crystal	space group	theory	remark	formation enthalpy [eV/atom]
Zn3SSeTe	P3m1	GGA-PBE	-	-0.61
CrNbC2	R-3m	SevenNet-0 (machine-learned potential)	-	-0.15
tetragonal Rb3NbO8	No. 121	SevenNet-l3i5 (machine-learned potential)	-	-1.35
monoclinic Au2CuInSn4	No. 10	LAK	doubtful: it includes the strain energy of another functional's geometry	0.09
Y3ScCu4	Im-3m	DFT-LDA	-	-0.21
LiCo2AlO4	C2/m	GGA-PBEsol	-	-1.64
Sr3FeTa2O9	C2	PBE+U	-	-3.22
orthorhombic LiAgH2	No. 31	GGA-PBE	-	-0.13
tetragonal CoPt3Ni2Si3	No. 119	AM05	doubtful: it includes the strain energy of another functional's geometry	-0.16
tetragonal RbK3Mn2F12	No. 115	PBE+U	-	-2.91
orthorhombic Ru3Ir	No. 25	r2SCAN meta-GGA	-	-0.05
orthorhombic SbGaS2Te	No. 44	PET-MAD-S 1.6 (machine-learned potential)	-	-0.25